RPBE ΔSCF on r2SCAN+rVV10 geometries run on bare RuAl(110), surface Ru atom (bonded to 6 Al and 4 Ru, and to Si and Br of the adsorbate; 0.2 Å above the adsorbate-free surface's top heavy atom) beside reacted SiBr4 (split into BrSi (on Ru), 2 × Br (on Al and Ru) and Br (on Ru)), coverage 1.00 per nm² (remark: its lab check passed, but had no case like this; other products may be lower) finished: Ru 3d5/2 core-level shift with respect to the substrate line = 0.38 eV